CoFe3MnPd (P3m1, No. 156) / PET-OMat-S (machine-learned potential) (remark: without LO-TO splitting) / maximum zone-center phonon frequency (no LO-TO splitting): 259 1/cm
HfSnSe2Te2 (P3m1), at 6 GPa / rev-vdW-DF2 / average volume per atom: 24.7 Å³ per atom
ordered In0.2Ga0.2Al0.6Sb (Cm, No. 8), +1.6% biaxial strain in the (001) plane / r²SCAN / longest center-to-vertex distance in the In coordination polyhedron: 2.849 Å / strain along the (001) plane normal: -1.412 %
NbTa5 (P-3m1, No. 164) / r²SCAN / calculated density: 15.27 g/cm³ / average distance from each atom to its closest neighbor: 2.847 Å / a-axis length: 4.683 Å / cell length c: 5.715 Å / average of the 8 shortest interatomic distances from the Nb site: 2.857 Å
CoIn2Sn (F-43m, No. 216) / HSE / DOS within ~0.2 eV of E_F: 0.681 states/eV per atom / average v_F: 6.456 10⁵ m/s
F6Li2Pt (Fm-3m, No. 225) / RPA@r2SCAN / ΔH_f: -1.90 eV/atom
CGeSn6 (R3m, No. 160), at 8 GPa / HSE / DOS within ~0.2 eV of E_F: 0.220 states/eV per atom
Al3CuPt3 (R3m, No. 160) / SevenNet-0 (machine-learned potential) / isotropic shear modulus μ (Hill approximation): 37.52 GPa / modulus of elasticity (Hill average): 105.0 GPa / C11: 231.7 GPa / C12: 154.3 GPa / C13: 134.4 GPa / C33: 263.1 GPa
AgAlMg2Te4 (I-42m, No. 121) / BEEF-vdW / average volume per atom: 33.5 Å³ per atom
C20H14N2 (P-1, No. 2), at 2 GPa / DD-RSH-CAM / theoretical smallest valence-to-conduction band gap at the same k-point: 3.767 eV
Y2TaNbSn2 (P-4m2) / GGA-PBEsol / average volume per atom: 23.1 Å³ per atom
AgMg2Ni (Fm-3m, No. 225) / DFT-LDA / DOS within ~0.2 eV of E_F: 0.408 states/eV per atom / average v_F: 8.225 10⁵ m/s / isotropic shear modulus μ (Hill approximation): 38.72 GPa / modulus of elasticity (Hill average): 102.6 GPa / C11: 117.5 GPa / C12: 87.26 GPa